DFT results

- Cu6InO8 [Fm-3m], Cd substituting for In, 1 in 4: rMS-RPBEl DOS near EF (about ±0.4 eV) 0.436 states/eV per atom
- Ti3ZrHf4O4 [Cm]: PBEsol DOS near EF (about ±0.4 eV) 0.378 states/eV per atom, mixing energy relative to HfTiO and HfZrO in the P2/m structure 13.03 meV/atom
- Zn5Hg3S4Te4 [Pm], point defect S_Hg^0 (next to 4 S), periodic cell with 32 atoms: r2SCAN+rVV10 calculated largest energy gap near the Fermi level 0.389 eV, calculated gap between the highest occupied and lowest unoccupied levels 0.389 eV
- SnCa2Ba [Cmcm], (001) face, film 9.0 angstroms in thickness: rev-vdW-DF2 work function φ 2.53 eV
- TiB [Pnma], (110) surface, 4.1 Å film: MVS work function φ 3.96 eV
- NiIrCaP2 [I-4m2], (100) face, film 3.9 angstroms in thickness: r2SCAN calculated energy gap 0.00 eV
- MoTi2HfN4 [P-3m1], (11-20) face, film 5.9 angstroms in thickness: PET-OMAD-S (machine-learned potential) (remark: doubtful: the cells may differ in a second way, such as a distortion that only some of them made, so their differences needn't come from the stated change) γ_surf 2.14 J/m^2
- Co5Ir [Cm], (010) face, film 7.6 angstroms in thickness: GAM (remark: doubtful: it includes the strain energy of another functional's geometry) γ_surf 2.66 J/m^2